Computed values

* P4SeO7 (P-1, no. 2), under 4 GPa: rev-vdW-DF2 (remark: doubtful) electron effective mass 0.79 mₑ
* Cd2Hg3S3Se2 (R-3m, no. 166), in the Cd2Pb3S3Se2 lattice: PBEsol mean density of states in a window of roughly ±0.2 eV centred on EF 0.449 states/eV per atom
* AgAlSnTe4 (I-4, no. 82): MACE-MPA-0 (machine-learned potential) C44 18.55 GPa, ν (Hill average) 0.282, speed of sound (longitudinal, polycrystalline) 2.832 km s⁻¹, S-wave velocity of the polycrystalline material 1.560 km s⁻¹, ΘD (elastic) 158.7 K
* MnAlSn (P4/nmm, no. 129), moments aligned in the same direction: GAM net magnetic moment μ 1.01 μB/atom
* MnN2S2 (P-3m1, no. 164): HSE06 (remark: doubtful: it includes the strain energy of another functional's geometry) formation enthalpy -0.30 eV atom⁻¹
* Ca4Hf3O10 (I4/mmm, no. 139): PBEsol reciprocal of the direction-averaged inverse hole effective mass 1.350 mₑ
* FeNi4Zn2Sn (P4/mmm, no. 123), in the FeIr4Zn2Sn lattice: PBEsol+DMFT maximum PM-phase persistent d-shell moment 2.691 μB, instantaneous d-shell moment (maximum over sites) 2.839 μB
* C32H22CuN8O4S4 (P1, no. 1), under 2 GPa: B1WC calculated VBM–CBM gap 1.39 eV